Simulation summary

[r2SCAN+rVV10] polar orthorhombic (Pca21) ZrO2 with Sn on 6.25% of the cation sites, 0% biaxial strain relative to the polar phase's (001) plane, lowest-energy orientation for this phase, one Zr30Sn2O64 SQS cell: Q_Bader(Sn), mean = 2.60 e, Q_Bader(Zr), mean = 2.69 e, Q_Bader(O), mean = -1.34 e